Simulation summary

| Formula | Space group | System | Functional | Remark | Formation energy for E_F in the middle of the band gap [eV] |
|---|---|---|---|---|---|
| Li3TlTiS4 | P-43m, No. 215 | Al incorporated on the Ti sublattice (AlTi), defect formation energy minimized over growth conditions | r2SCAN+rVV10 with HSE06 band edges | further charges may be stable | 0.28 |
| Y2TeSe2 | Immm, No. 71 | F incorporated on the Te sublattice (FTe), defect formation energy minimized over growth conditions | r2SCAN+rVV10 with HSE06 band edges | - | 1.17 |
| Li3NbO4 (lithium orthoniobate) | P2/c, No. 13 | O-site vacancy (VO), Wyckoff position 4g (0.26, 0.14, 0.02), chemical potential limit giving the lowest defect formation energy | r2SCAN with HSE06 band edges | - | -0.23 |
| In2S3 (indium sulphide) | I41/amd, No. 141 | P incorporated on the S sublattice (PS), Wyckoff position 16h (0, 0.02, 0.41), at the chemical potential limit most favourable to the defect | r2SCAN with HSE06 band edges | - | 1.27 |
| ErPO4 | I41/amd | C on O's site, in the growth that favours it most | r2SCAN with HSE06 band edges | further charges may be stable | 4.41 |
| Bi2O2(SO4) | C2/c, No. 15 | Bi-site vacancy (VBi), defect formation energy minimized over growth conditions | r2SCAN with HSE06 band edges | - | 1.08 |
| Au2(Se2O5)(SeO3)2 | C2/c, No. 15 | F incorporated on the O sublattice (FO), 8f (0.13, 0.05, 0.75), at equilibrium with the competing phases the host would decompose into | r2SCAN with HSE06 band edges | further charges may be stable | 0.19 |
| Zn3TeS2 | Cc | Ce on Zn's site, site 4a at 0.04 0.24 0.5, in the growth that favours it most | r2SCAN with HSE06 band edges | further charges may be stable | 1.11 |
| MgCuAs | P4/nmm | Mg vacancy, in the growth that favours it most | r2SCAN with HSE06 band edges | - | -0.16 |
| ordered CdTe0.75Se0.25 | P-43m, No. 215 | Cd-site vacancy (VCd), defect formation energy minimized over growth conditions | r2SCAN+rVV10 with HSE06 band edges | - | 1.44 |
| AgAl3As2Te2 | P-4m2, No. 115 | Sr incorporated on the Ag sublattice (SrAg), defect formation energy minimized over growth conditions | r2SCAN+rVV10 with HSE06 band edges | - | 2.08 |
| SrBiS2F | P4/nmm, No. 129 | La incorporated on the Sr sublattice (LaSr), defect formation energy minimized over growth conditions | r2SCAN+rVV10 with HSE06 band edges | further charges may be stable; By its imaginary polar vibration the perfect crystal would distort at 0 K, and these numbers are for the undistorted form; Its formation energy is below zero at every Fermi level, so either the crystal takes up this defect in bulk, or a competing phase that would limit it isn't listed | -0.95 |
| ordered Cd0.5Zn0.5Se | I-42d, No. 122 | Ni incorporated on the Zn sublattice (NiZn), defect formation energy minimized over growth conditions | r2SCAN+rVV10 with HSE06 band edges | - | 0.51 |
| Ba3ZnPtO6 | R-3c, No. 167 | Zn antisite on the Pt site (ZnPt), defect formation energy minimized over growth conditions | r2SCAN with HSE06 band edges | further charges may be stable | -0.03 |
| Ag2CdSnSeS3 | Cm | S vacancy, site 4b at 0.37 0.26 0.24, in the growth that favours it most | r2SCAN+rVV10 with HSE06 band edges | further charges may be stable | 1.62 |
| NaErS2 | R-3m, No. 166 | Er antisite on the Na site (ErNa), defect formation energy minimized over growth conditions | r2SCAN with HSE06 band edges | further charges may be stable | -1.98 |
| CaSnO3 | R-3 | La on Ca's site, in the growth that favours it most | r2SCAN with HSE06 band edges | - | -0.19 |
| chalcopyrite Ga0.5Al0.5As | I-42d, No. 122 | Mg incorporated on the Ga sublattice (MgGa), defect formation energy minimized over growth conditions | r2SCAN with HSE06 band edges | - | 0.19 |
| Sr3GeO5 | P4/ncc | Ni on Ge's site, in the growth that favours it most | r2SCAN with HSE06 band edges | further charges may be stable | -0.22 |
| tetragonal perovskite lead titanium oxide | - | Cl incorporated on the O sublattice (ClO), 1b site (0.5, 0.5, 0.84), under growth conditions most favorable to the defect | r2SCAN with HSE06 band edges | further charges may be stable | 1.26 |
| Ba4In2Te2Se5 | P4/mbm, No. 127 | Te-site vacancy (VTe), defect formation energy minimized over growth conditions | r2SCAN+rVV10 with HSE06 band edges | further charges may be stable | 1.17 |
| BiInS3 | P21/m, No. 11 | native Bi interstitial (Bi_i), defect formation energy minimized over growth conditions | r2SCAN+rVV10 with HSE06 band edges | further charges may be stable | -0.01 |
| ordered Mg0.5Cd0.5Se | R3m, No. 160 | In incorporated on the Cd sublattice (InCd), defect formation energy minimized over growth conditions | r2SCAN+rVV10 with HSE06 band edges | further charges may be stable | -0.27 |
| CsRb2CdH5 | I4/mcm, No. 140 | native Cs interstitial (Cs_i), in equilibrium with the host's decomposition products | r2SCAN with HSE06 band edges | - | 1.80 |